First-principles data

Q: What does PET-MAD-S 1.6 (machine-learned potential) give for TaWTe4 in P-6m2 (remark: doubtful: it includes the strain energy of another functional's geometry)?
A: The E_f is -0.24 eV per atom.

Q: What does SevenNet-l3i5 (machine-learned potential) give for Cr2FeRuN in P4/mmm?
A: The E_f is -0.15 eV per atom.

Task: estimate the r2SCAN result for Ca2HgB2O6 in R-3m.
Answer: E_f -2.44 eV per atom

Task: estimate the PBEsol result for FeCoO2 in P2/m.
Answer: E_f -0.85 eV per atom

Task: estimate the r2SCAN result for BaSrZr2O6 in Fm-3m.
Answer: E_f -3.57 eV per atom

Task: estimate the PBEsol result for Ti2Nb2VN5 in I4mm.
Answer: E_f -1.49 eV per atom

In experiments on MoN (phase not stated), the formation enthalpy is -17 kcal/mol.
Task: estimate the vdW-DF-cx result for MoN in P63/mmc (remark: doubtful: it includes the strain energy of another functional's geometry).
Answer: E_f -0.83 eV per atom

Q: What does LDA give for Zn2SnSe2Te in I4/mmm?
A: The E_f is -0.22 eV per atom.

Task: estimate the PBEsol result for TiNb3N2 in Imm2.
Answer: E_f -1.09 eV per atom

Task: estimate the PBEsol result for CsKPb2I6 in P4/mmm.
Answer: E_f -1.10 eV per atom

Q: What does r²SCAN+D3(BJ)+SOC give for ZrPtS2Se2 in P2/m (remark: doubtful: it includes the strain energy of another functional's geometry)?
A: The E_f is -1.01 eV per atom.

Task: estimate the MACE-MPA-0 (machine-learned potential) result for NiCo2Si2 in P3m1.
Answer: E_f -0.39 eV per atom

Task: estimate the r2SCAN result for Ga3Al3As2Sb4 in Cm.
Answer: E_f -0.32 eV per atom

Q: What does LDA give for PdCoB2 in I-4m2?
A: The E_f is -0.26 eV per atom.

Q: What does LDA give for Nb3CrO8 in Immm (remark: doubtful: it includes the strain energy of another functional's geometry)?
A: The E_f is -2.96 eV per atom.

Q: What does SevenNet-0 (machine-learned potential) give for Ga3As2Sb in Cm?
A: The E_f is -0.26 eV per atom.

Task: estimate the r2SCAN result for WV3Si2Ge2 in Pm.
Answer: E_f -0.12 eV per atom

Q: What does LDA give for InAlN2 in P3m1 (remark: doubtful: it includes the strain energy of another functional's geometry)?
A: The E_f is -0.86 eV per atom.

Q: What does PET-MAD-S 1.6 (machine-learned potential) give for In5P2As3 in Imm2?
A: The E_f is -0.37 eV per atom.

Q: What does SevenNet-0+D3(BJ) (machine-learned potential) give for BaSr2MgSi2O8 in P-3m1?
A: The E_f is -3.13 eV per atom.

Task: estimate the PBEsol result for Al6Se7 in P21/m.
Answer: E_f -0.65 eV per atom

Q: What does SCAN give for HfVO4 in Pc (remark: doubtful: it includes the strain energy of another functional's geometry)?
A: The E_f is -3.28 eV per atom.

Q: What does PET-OMat-S (machine-learned potential) give for HfTaCo6Al4 in Pmm2?
A: The E_f is -0.48 eV per atom.

Task: estimate the PBEsol result for SrZrCo4As4 in C2/m (moments aligned ferromagnetically).
Answer: E_f -0.58 eV per atom